First-principles data

[r2SCAN] Ba3Sn4Ge2 (space group C2/m) (remark: metallic, and in good metals electrons carry most of the heat): bulk over shear modulus = 1.65, longitudinal sound speed = 3.56 km/s, transverse sound speed = 2.06 km/s, mean sound speed = 2.28 km/s, Debye temperature = 211 K, minimum lattice thermal conductivity = 0.41 W/(m K)
[r2SCAN] MgNbZnIn (space group Pmmm) (remark: metallic, and in good metals electrons carry most of the heat): bulk over shear modulus = 1.50, longitudinal sound speed = 5.29 km/s, transverse sound speed = 3.14 km/s, mean sound speed = 3.48 km/s, Debye temperature = 396 K, minimum lattice thermal conductivity = 0.94 W/(m K)